DFT results

Crystal & System & Theory & Remark & ²H C_Q [MHz] & Quadrupolar asymmetry parameter η$_Q$ \\
\hline
amorphous-phase InGaZnO$_4$ & H atom (neighbours Zn at 1.67 Å (which has 3 O), Zn at 1.73 Å (3 O); nearest O at 2.47 and 2.55 Å) at interstitial H (charge -1; as H on metal; nearest metals Zn at 1.7 Å, Zn at 1.7 Å, Zn at 2.6 Å, Zn at 2.8 Å and Zn at 3.3 Å) & r2SCAN & such values missed their lab check, which had only other elements; a learned potential made the glass; usually not the lowest form at this charge; includes a lasting rearrangement of the glass & 0.070 & 0.16 \\